Calculated properties

Q: What does r2SCAN+U give for tetragonal radium iron neptunium oxide (Ra2FeNpO6) [I4/mmm, No. 139]?
A: The cell volume per atom is 15.4 Å³ per atom.

Task: estimate the r²SCAN result for Sc12Ni5Al [Immm].
Answer: real part of the dielectric function at 633 nm -3.3 and Im(ε) at 633 nm 18

Q: What does r²SCAN give for La3Mg2Pd3 [P63/mcm]?
A: The plasma frequency ωp is 2.47 eV, the root-mean-square Fermi velocity is 2.78 ×10⁵ m/s, the ρλ is 24.5 ×10⁻¹⁶ Ω m², the plasma frequency along the direction where it is lowest is 2.46 eV, the largest principal value of ωp is 2.49 eV and the figure of merit ρλ along the optimal transport axis is 23.9 ×10⁻¹⁶ Ω m².

Task: estimate the r2SCAN+rVV10 result for monoclinic sodium cerium indium selenide (Na2CeInSe4) [P2/m, No. 10].
Answer: magnetic moment per atom 0.12 μB per atom

Task: estimate the r²SCAN result for tetragonal RuAg2Zn5 intermetallic [I4/mmm, No. 139].
Answer: distance between the nearest ruthenium and zinc atoms 2.64 Å, distance between nearest zinc atoms 2.64 Å and distance between the nearest silver and zinc atoms 2.71 Å

Task: estimate the r²SCAN result for orthorhombic Pd6Zn5 intermetallic [Immm, No. 71].
Answer: palladium 4d occupation number per atom 9.6, band center ε_4d − EF of occupied Pd states -3.20 eV, zinc 3d occupation number per atom 10 and band center ε_3d − EF of occupied Zn states -7.48 eV

Q: What does r²SCAN give for tetragonal cobalt germanide (Co2Ge) [P4/nmm, No. 129]?
A: The distance between the nearest cobalt and germanium atoms is 2.35 Å.

Task: estimate the r²SCAN result for LaIrPO [P4/nmm].
Answer: elastic shear modulus 63.9 GPa, Young's modulus E 164 GPa, transverse contraction ratio 0.28, ρ_calc 9.04 g/cc, bulk modulus −V(∂P/∂V) 117 GPa and universal anisotropy factor AU 0.72

Task: estimate the r²SCAN result for tetragonal Pt4Sr2Ge3As [P-4m2, No. 115].
Answer: ρ_calc 10.5 g/cc

Task: estimate the r²SCAN result for monoclinic Sr3LaC2N4F5 [Cm, No. 8].
Answer: me* along b 5.6 m0, electron effective mass at 9° from [101] 6.4 m0 and electron effective mass at 9° from [10−1] 9.2 m0

Q: What does r2SCAN+rVV10 give for tetragonal Y5GeBi4 [I4/m, No. 87]?
A: The R(450 nm) is 36 %, the R(550 nm) is 33 %, the R(633 nm) is 34 % and the R(650 nm) is 34 %.

Q: What does r2SCAN+rVV10 shifted to the HSE06 gap give for Sb2TeS2 [R3m]?
A: The n(E ⊥ c) at 589 nm is 6.17 and the refractive index along the c axis at 589 nm is 5.09.